First-principles data

| Compound | Symmetry | Case | Theory | Result | measured |
|---|---|---|---|---|---|
| Sc12Ni5Sb | Immm, no. 71 | - | r²SCAN | density 4.47 g/cm³; energy above competing phases -5 meV/atom; cohesive energy 4.55 eV/atom; states at Fermi level 0.78 per eV per atom | - |
| iron diboride | Pnma, no. 62 | - | r2SCAN+rVV10 | density 6.08 g/cm³; energy above competing phases 32 meV/atom; cohesive energy 5.98 eV/atom | - |
| Ba2Ag3InSn4 | C2, no. 5 | - | r²SCAN | density 7.05 g/cm³; energy above competing phases 2 meV/atom; cohesive energy 3.24 eV/atom; states at Fermi level 0.31 per eV per atom | - |
| PdIn3Sn | C2221 | no spin | r2SCAN+rVV10 | density 7.84 g/cm³; cohesive energy 3.42 eV/atom; states at Fermi level 0.327 per eV per atom | - |
| Pr4O4(PO4)Cl | Pmn2_1, no. 31 | - | r2SCAN+rVV10 | density 5.67 g/cm³; energy above competing phases 11 meV/atom | - |
| tetragonal zircon BVO | I4_1/amd, no. 141 | - | r²SCAN | density 6.26 g/cm³; energy above competing phases -61 meV/atom; cohesive energy 5.17 eV/atom | density = 6.25 g/cm³ (dreyerite, X-ray) |
| Tl4As2S5 | Cm, no. 8 | - | r2SCAN+rVV10 | density 6.32 g/cm³; energy above competing phases 38 meV/atom; cohesive energy 3.14 eV/atom | - |
| ErFe4B | P6/mmm, no. 191 | - | r²SCAN | density 8.62 g/cm³; energy above competing phases 19 meV/atom; states at Fermi level 0.37 per eV per atom | - |
| rocksalt lanthanum monoxide | - | - | r²SCAN | density 7.50 g/cm³; energy above competing phases 13 meV/atom; states at Fermi level 0.51 per eV per atom | - |
| SrCuScSe3 | Cmcm, no. 63 | - | r²SCAN | density 5.28 g/cm³; energy above competing phases -29 meV/atom; cohesive energy 4.58 eV/atom | - |
| quadruple perovskite YCu3Mn4O12 | - | - | r2SCAN+U | density 6.00 g/cm³; energy above competing phases 6 meV/atom; states at Fermi level 0.14 per eV per atom | - |
| HfMoO4 | I4_1/amd, no. 141 | - | r2SCAN+U | density 8.98 g/cm³; energy above competing phases 50 meV/atom | - |
| beryllium chromite | Pnma, no. 62 | - | r2SCAN+U | density 4.63 g/cm³; energy above competing phases -15 meV/atom | density = 4420 kg/m³ |
| ScInS3 | Cmc2_1, no. 36 | - | optB86b-vdW | density 3.66 g/cm³; energy above competing phases 51 meV/atom | - |
| ordered PbZr0.75Ti0.25O3 | I4mm, no. 107 | - | r²SCAN | density 7.85 g/cm³; energy above competing phases 40 meV/atom; cohesive energy 6.01 eV/atom | - |
| AgMg2F5 | Cmcm | - | r²SCAN | density 3.81 g/cm³; energy above competing phases 114 meV/atom; cohesive energy 4.39 eV/atom | - |
| Co2CrAl | Fm-3m | - | r²SCAN | density 7.19 g/cm³; energy above competing phases 74 meV/atom; cohesive energy 4.33 eV/atom; states at Fermi level 0.53 per eV per atom | - |
| Mg3Cu4Al2 | C2/m, no. 12 | - | r²SCAN | density 4.71 g/cm³; energy above competing phases -3 meV/atom; cohesive energy 3.33 eV/atom; states at Fermi level 0.25 per eV per atom | - |
| TlNb12As4Te12 | Cm | - | r2SCAN+rVV10 | density 7.73 g/cm³; energy above competing phases -2 meV/atom; cohesive energy 4.97 eV/atom; states at Fermi level 0.36 per eV per atom | - |
| AsTe | Fm-3m, no. 225 | - | r2SCAN+rVV10 | density 6.63 g/cm³; energy above competing phases 124 meV/atom; cohesive energy 2.65 eV/atom; states at Fermi level 0.48 per eV per atom | - |
| ScNb3C4 | Cmmm, no. 65 | - | r²SCAN | density 6.74 g/cm³; energy above competing phases -5 meV/atom; cohesive energy 7.44 eV/atom; states at Fermi level 0.29 per eV per atom | - |
| YMgPd | P-62m, no. 189 | - | r²SCAN | density 5.61 g/cm³; energy above competing phases -18 meV/atom; cohesive energy 4.00 eV/atom; states at Fermi level 0.83 per eV per atom | - |
| CdSb2 | I4_122, no. 98 | - | r2SCAN+rVV10 | density 6.27 g/cm³; energy above competing phases 20 meV/atom; cohesive energy 2.34 eV/atom | - |
| Ta2Ga | I4/mcm | - | r²SCAN | density 14.26 g/cm³; energy above competing phases -3 meV/atom; cohesive energy 6.56 eV/atom; states at Fermi level 0.46 per eV per atom | - |
| Gd3Ni6Al2 | Im-3m, no. 229 | - | r²SCAN | density 8.23 g/cm³; energy above competing phases -16 meV/atom; cohesive energy 4.77 eV/atom; states at Fermi level 0.38 per eV per atom | - |
| BaCu2S2 | I4/mmm, no. 139 | - | r²SCAN | density 5.71 g/cm³; energy above competing phases 19 meV/atom; cohesive energy 4.26 eV/atom | - |
| NiAs2O6 | P-31m, no. 162 | - | r2SCAN+U | density 5.76 g/cm³; energy above competing phases -52 meV/atom | - |
| chalcopyrite-ordered GaSb0.5As0.5 | - | - | r2SCAN+rVV10 | density 5.51 g/cm³; energy above competing phases 17 meV/atom; cohesive energy 3.29 eV/atom | - |
| DyPt2Si2 | I4/mmm | - | r2SCAN+rVV10 | density 12.00 g/cm³; energy above competing phases 70 meV/atom; states at Fermi level 0.52 per eV per atom | - |
| ZnAlAsS | I2_12_12_1, no. 24 | - | r²SCAN | density 3.88 g/cm³; energy above competing phases 33 meV/atom; cohesive energy 3.49 eV/atom | - |
| CaMg2H6 | P4/mmm, no. 123 | - | r2SCAN+rVV10 | density 1.50 g/cm³; energy above competing phases 14 meV/atom; cohesive energy 2.61 eV/atom | - |
| AgMgGaSe3 | Cm | - | r2SCAN+rVV10 | density 4.84 g/cm³; energy above competing phases 37 meV/atom; cohesive energy 3.48 eV/atom | - |